{"compound": "Sc5Pt2Te2", "space_group": "Cmce, #64", "method": "DFT-r2SCAN", "closest Sc–Pt contact distance [Å]": 2.73, "closest Sc–Te contact distance [Å]": 3.02}
{"compound": "Sr2CaPd4Ga3", "space_group": "P-4m2", "method": "DFT-r2SCAN", "n(Pd 4d) per atom summed over filled states": 9.4, "occupied Pd 4d band centre relative to E_F [eV]": -3.21, "n(Ga 4s) per atom summed over filled states": 1.4, "occupied Ga 4s band centre relative to E_F [eV]": -6.35, "n(Ga 4p) per atom summed over filled states": 2.4, "occupied Ga 4p band centre relative to E_F [eV]": -2.37}
{"compound": "Li2La3Pb4", "space_group": "C2/m, #12", "method": "DFT-r2SCAN", "ω_p [eV]": 2.28, "root-mean-square Fermi velocity [×10⁵ m/s]": 3.60, "ρ_0λ product [×10⁻¹⁶ Ω m²]": 36.8, "smallest intraband plasma frequency [eV]": 1.97, "maximum plasma frequency [eV]": 2.55, "figure of merit ρλ along the optimal transport axis [×10⁻¹⁶ Ω m²]": 31.7}
{"compound": "Ca2EuP2", "space_group": "P-3m1, #164", "method": "r2SCAN+U", "avg. spin mag. moment per Eu (own + induced) [μB]": 6.98}
{"compound": "NaMgAlCl6", "space_group": "P-31c", "method": "DFT-r2SCAN", "m_e* [mₑ]": 0.53}
{"compound": "MnAl2Te4", "space_group": "I-42m, #121", "method": "r2SCAN+rVV10", "VB1–VB2 splitting in the spin channel of the VBM [eV]": 0.01}
{"compound": "RbZnP", "space_group": "P-6m2, #187", "method": "r2SCAN+rVV10", "m_e* [mₑ]": 0.21}
{"compound": "Li2TlHgF8", "space_group": "I-4m2, #119", "method": "r2SCAN with spin–orbit coupling", "Hg orbital moment for magnetization along the c axis [μB]": 0.242, "orbital magnetic moment of mercury with spins along [1 −1 0] [μB]": 0.090}